Calculated properties

H-terminated Si(111) (one H per surface Si atom), etch step (*Si)Ge(OH)3 + HCl(g) → *SiH + GeCl(OH)3(g) (HCl breaking the last Ge-Si back bond), simulation cell of 1.15 nm² / rev-vdW-DF2//r2SCAN+rVV10 (remark: r2SCAN+rVV10 missed its lab check on barriers) / activation energy from the adsorbed state: 1.61 eV / barrier height relative to the separated reactants: 1.17 eV / reverse barrier from the adsorbed products: 1.47 eV
otherwise H-covered Si(001)-2×1, with its top two layers of Ge, reaction Cl* + H* → HCl(g) (recombinative desorption; both atoms leave one Ge atom) with both atoms from the first of two neighbouring top atoms that aren't dimerised (GeH-Cl and GeH-H), A = 2.36 nm² per surface cell / ωB97M-V//r2SCAN+rVV10 with a CCSD(T) cluster correction (remark: r2SCAN+rVV10 missed its lab check on barriers) / activation barrier: 2.11 eV / reverse barrier from the adsorbed products: 0.75 eV